Zr<sub>3</sub>GeO<sub>8</sub> [P-43m] by DFT (r2SCAN) => Debye mean of the sound speeds 4.53 km/s, highest sound speed in any direction 8.10 km/s, lowest sound speed in any direction 3.80 km/s, acoustic impedance of a polycrystal 47.3 MRayl, least lattice thermal conductivity at 300 K by Cahill's model 1.38 W/(m K)
magnesium monoxide (MgO) by r²SCAN+U+rVV10 => Debye mean of the sound speeds 6.78 km/s, highest sound speed in any direction 10.23 km/s, lowest sound speed in any direction 5.59 km/s, acoustic impedance of a polycrystal 35.8 MRayl, least lattice thermal conductivity at 300 K by Cahill's model 1.74 W/(m K)
Be<sub>2</sub>Ge<sub>2</sub>As<sub>3</sub>P [C2] by DFT (r2SCAN) => Debye mean of the sound speeds 4.04 km/s, highest sound speed in any direction 6.29 km/s, lowest sound speed in any direction 3.15 km/s, acoustic impedance of a polycrystal 27.1 MRayl, least lattice thermal conductivity at 300 K by Cahill's model 0.91 W/(m K)
PdV<sub>2</sub>O<sub>6</sub> [P-1] by r²SCAN+U => Debye mean of the sound speeds 3.17 km/s, highest sound speed in any direction 7.31 km/s, lowest sound speed in any direction 1.80 km/s, acoustic impedance of a polycrystal 25.9 MRayl, least lattice thermal conductivity at 300 K by Cahill's model 1.09 W/(m K)
niobium(IV) chloride (NbCl<sub>4</sub>) [C2/m] by r²SCAN+rVV10 => Debye mean of the sound speeds 1.90 km/s, highest sound speed in any direction 5.46 km/s, lowest sound speed in any direction 1.22 km/s, acoustic impedance of a polycrystal 10.5 MRayl, least lattice thermal conductivity at 300 K by Cahill's model 0.45 W/(m K)
CaHgO<sub>2</sub> [R-3m] by DFT (r2SCAN) => Debye mean of the sound speeds 1.50 km/s, highest sound speed in any direction 6.35 km/s, lowest sound speed in any direction 0.63 km/s, acoustic impedance of a polycrystal 25.6 MRayl, least lattice thermal conductivity at 300 K by Cahill's model 0.56 W/(m K)
CuMg<sub>2</sub>GaSe<sub>4</sub> [I-42m] by DFT (r2SCAN) => Debye mean of the sound speeds 2.52 km/s, highest sound speed in any direction 4.79 km/s, lowest sound speed in any direction 1.72 km/s, acoustic impedance of a polycrystal 19.4 MRayl, least lattice thermal conductivity at 300 K by Cahill's model 0.57 W/(m K)
wurtzite-derived Zn<sub>2</sub>PN<sub>3</sub> by DFT (r2SCAN) => Debye mean of the sound speeds 4.91 km/s, highest sound speed in any direction 8.29 km/s, lowest sound speed in any direction 4.12 km/s, acoustic impedance of a polycrystal 42.5 MRayl, least lattice thermal conductivity at 300 K by Cahill's model 1.45 W/(m K)
ZnInGaSe<sub>4</sub> [I-4] by r²SCAN+rVV10 => Debye mean of the sound speeds 2.31 km/s, highest sound speed in any direction 4.14 km/s, lowest sound speed in any direction 1.50 km/s, acoustic impedance of a polycrystal 20.0 MRayl, least lattice thermal conductivity at 300 K by Cahill's model 0.49 W/(m K)
Y<sub>3</sub>InTe<sub>2</sub> [Immm] by DFT (r2SCAN) (remark: metallic, and in good metals electrons carry most of the heat) => Debye mean of the sound speeds 2.51 km/s, highest sound speed in any direction 5.01 km/s, lowest sound speed in any direction 1.63 km/s, acoustic impedance of a polycrystal 24.5 MRayl, least lattice thermal conductivity at 300 K by Cahill's model 0.49 W/(m K)
lanthanum copper oxysulfide (LaCuOS) [P4/nmm] by DFT (r2SCAN) => Debye mean of the sound speeds 2.93 km/s, highest sound speed in any direction 5.42 km/s, lowest sound speed in any direction 2.46 km/s, acoustic impedance of a polycrystal 30.2 MRayl, least lattice thermal conductivity at 300 K by Cahill's model 0.79 W/(m K)
Al<sub>4</sub>TiO<sub>8</sub> [C2/m] by DFT (r2SCAN) => Debye mean of the sound speeds 5.94 km/s, highest sound speed in any direction 11.06 km/s, lowest sound speed in any direction 4.59 km/s, acoustic impedance of a polycrystal 34.0 MRayl, least lattice thermal conductivity at 300 K by Cahill's model 1.60 W/(m K)